amorphous InGaZnO4 (a-InGaZnO4), O atom (of a hydroxyl; neighbours Ga at 1.89 Å (which has 4 O), Zn at 2.01 Å (5 O); H at 0.971 Å; 0.97 Å from the defect) at interstitial H (charge +1; as a hydroxyl; nearest metals Zn at 2.2 Å, Ga at 2.4 Å, In at 2.7 Å, Ga at 2.8 Å and In at 2.9 Å), broadening of 1 eV, energy axis shifted so the ZnO peak matches experiment by r2SCAN with a full core hole (remark: such values missed their lab check; a learned potential made the glass) => oxygen K-edge XAS onset (0.25 Mb cross-section threshold) 533.55 eV, centroid energy of the O K-edge absorption spectrum between 528 and 548 eV 539.40 eV, position of the 1st of 3 absorption peaks at the O K edge 536.6 eV, energy of the 2nd of 3 maxima in the oxygen K-edge X-ray absorption spectrum 538.7 eV, energy of the 3rd of 3 peaks in the O K-edge XAS spectrum 543.8 eV